First-principles data

compound; space group; case; method; remark; result
amorphous LaAlO3; -; reaction La-O + CH3OH → La-OCH3 + H-O of one molecule with one La-O bond, at one 2.33 Å bond picked as typical, with the attacked La bonded to 7 O, and the leaving O to 1 Al and 2 La at angles of 98° and 131° to the bond, before the molecule comes; r2SCAN+rVV10; a learned potential made the glass; "net Bader charge of the lanthanum atom under attack 2.15 e; partial charge (Bader) on the leaving O -1.52 e"
Ge1 Te1(0001) slab; R3m, rhombohedral; polar rhombohedral structure, 18.4 Å slab, relaxed in the 1×1 cell, cut between atomic planes 2.24 Å apart, with Ge outermost on one side and Te on the other, on the side cut with Ge outermost, for the Te atom 1.43 Å below the outermost atom; r2SCAN meta-GGA; may depend on the slab's thickness; "vertical shift from the bulk lattice site (positive towards the vacuum) 0.16 Å; lateral atomic relaxation from the bulk-truncated position 0.00 Å; partial charge from Bader analysis -0.36 e; minimum Te-Ge distance 2.811 Å"
reaction Pt(CH3)3(Cp)* → Pt(CH3)2(Cp)* + CH3* on Si-terminated PtSi(011) (axes b < a < c) precovered with 17.7 Pt per nm²; -; 1.58 nm² of surface per periodic cell; optB88-vdW//rev-vdW-DF2; "the same calculation in rev-vdW-DF2 missed its lab check on clean surfaces' barriers; an adsorbed state may be short-lived; the barrier may be far too high, as the path may not begin at the reactant's lowest pose"; activation energy (E_a) relative to the adsorbed reactant state 1.00 eV
hydroxylated rutile SnO2(110), with 4.7 terminal OH and 4.7 bridging OH per nm²; -; "reaction O-H* + Sn(hmds)2 → O-Sn(hmds)* + SiMe3(NHSiMe3) (first ligand exchange; hmds = bis(trimethylsilyl)amido), 1.29 nm² cell"; r2SCAN+rVV10; "crowded by its periodic images; other bonds change too; sensitive to the slab's thickness"; "ZPE contribution to the surface reaction barrier E_a, referenced to the adsorbed reactant -0.10 eV; zero-point energy correction to the transition-state energy relative to the separated reactants -0.11 eV"
CO on pristine rutile-type GeO2(110); -; coverage 0.93 × 10¹⁴ cm⁻², molecular state; ωB97M-V//r2SCAN+rVV10; depends on the slab's thickness; E_ads (negative for stable adsorption) -0.55 eV
Co1 Si2; Fm-3m, cubic; randomly placed Si vacancies, defect concentration 18% on the Si sublattice, 12.1 per 100 sites overall, FM starting configuration; DFT (PBEsol); "the lattice partly rebuilt itself on relaxing; a cell changed shape, which a film might not allow; not fully relaxed"; "shortest Co–Co distance 2.39 Å; minimum Co–Si nearest-neighbor distance 2.10 Å; shortest Si–Si distance 2.35 Å"
surface reaction MoI(a) → Mo(a) + I(a) over Si-terminated Mo3Si(110) precovered by Si at 11.8 per nm²; -; 1.35 nm² of surface per periodic cell; r2SCAN+rVV10//rev-vdW-DF2; "the same calculation in rev-vdW-DF2 missed its lab check on clean surfaces' barriers; the barrier may be too high, as the path starts above the reactants' lowest state; the surface itself rearranges"; transition-state destabilization relative to the clean surface, both energies referenced to the gas (positive = less stable) -0.85 eV
antiferrodistortive SrTiO3; -; F–Mg defect pair (FO–MgTi), charge 0, spin 1/2, on the O site with 4 Sr and 2 Ti at a mean 2.49 Å, about C1 symmetry, nucleus: Mg with 5 O at 1.99 to 2.04 Å and 1 F at 2.02 Å, part of the defect, 2.04 Å from the atom with the most spin; PBEsol on HSE06 geometries; "this charge is never the stable one; some of the distortion may be the host's own"; "e²qQ/h for ²⁵Mg 4.18 MHz; net spin within the atom's Voronoi cell -0.003 electrons"